Computed values

Compound  Space group  Case  Functional  Remark  net spin moment [μB per atom]
AlPtCr  P6_3/mmc  -  r²SCAN  not the ground state  1.17
MnPt4Zn  P4/mmm  -  LDA  not the ground state  0.60
In2MoNaF6  P4/mmm  P4/mmm ordering, 67% unlike pairs  HSE06  -  0.30
PbFe2Ba3O9  P-3m1  -  LDA  not the ground state  0.51